[r²SCAN+D3(BJ)] TiZrS3Se (Cm): density = 4.020 g/cm³, mean distance to the nearest neighbour = 2.477 Å, lattice constant a = 13.21 Å, lattice constant b = 3.579 Å, lattice constant c = 6.193 Å, β of the conventional cell = 117.5 °
[rVV10] V2CAsP (P2/m): density = 5.589 g/cm³, mean distance to the nearest neighbour = 2.237 Å, lattice constant a = 5.282 Å, lattice constant b = 3.104 Å, lattice constant c = 8.099 Å, β of the conventional cell = 100.4 °
[r²SCAN+D3(BJ)] In2Sb2S3Se3 (R3m): density = 5.398 g/cm³, mean distance to the nearest neighbour = 2.682 Å, lattice constant a = 3.935 Å, lattice constant c = 55.48 Å, mean distance from the In site to its 6 nearest neighbours = 2.750 Å
[r2SCAN meta-GGA] HgPb2I3Cl (Cm): density = 5.038 g/cm³, mean distance to the nearest neighbour = 3.183 Å, lattice constant a = 20.00 Å, lattice constant b = 4.538 Å, lattice constant c = 7.904 Å, β of the conventional cell = 108.6 °
[r2SCAN meta-GGA] Be2CdHgSe4 (I-4): density = 6.032 g/cm³, mean distance to the nearest neighbour = 2.352 Å, lattice constant a = 5.737 Å, lattice constant c = 10.82 Å, mean distance from the Se site to its 2 nearest neighbours = 2.250 Å
[HSE06 hybrid DFT] Pb3HgSnS5 (R3m): density = 7.340 g/cm³, mean distance to the nearest neighbour = 2.887 Å, lattice constant a = 4.142 Å, lattice constant c = 50.30 Å, mean distance from the Hg site to its 6 nearest neighbours = 2.806 Å
[r2SCAN meta-GGA] Ta8Ir (I4/mmm): density = 17.33 g/cm³, mean distance to the nearest neighbour = 2.815 Å, lattice constant a = 9.727 Å, lattice constant c = 3.321 Å, mean distance from the Ta site to its 8 nearest neighbours = 2.834 Å
[r2SCAN meta-GGA] Mg3Ca (P63/mmc): density = 1.746 g/cm³, mean distance to the nearest neighbour = 3.269 Å, lattice constant a = 6.853 Å, lattice constant c = 5.284 Å, mean distance from the Ca site to its 12 nearest neighbours = 3.397 Å
[DFT (PBEsol)] RuAg3 (P-6m2): density = 11.21 g/cm³, mean distance to the nearest neighbour = 2.767 Å, lattice constant a = 2.767 Å, lattice constant c = 9.483 Å, mean distance from the Ag site to its 12 nearest neighbours = 2.820 Å
[r2SCAN meta-GGA] Mo2SiGe (Cmmm): density = 8.159 g/cm³, mean distance to the nearest neighbour = 2.526 Å, lattice constant a = 3.307 Å, lattice constant b = 4.630 Å, lattice constant c = 7.779 Å, mean distance from the Mo site to its 12 nearest neighbours = 2.807 Å
[r2SCAN meta-GGA] Pt2Pb3Se2Te3 (R3m): density = 9.695 g/cm³, mean distance to the nearest neighbour = 2.889 Å, lattice constant a = 4.206 Å, lattice constant c = 52.07 Å, mean distance from the Pt site to its 6 nearest neighbours = 2.781 Å
[r2SCAN meta-GGA] CsNaTe (P-6m2): density = 3.620 g/cm³, mean distance to the nearest neighbour = 3.375 Å, lattice constant a = 5.236 Å, lattice constant c = 5.478 Å, mean distance from the Te site to its 3 nearest neighbours = 3.023 Å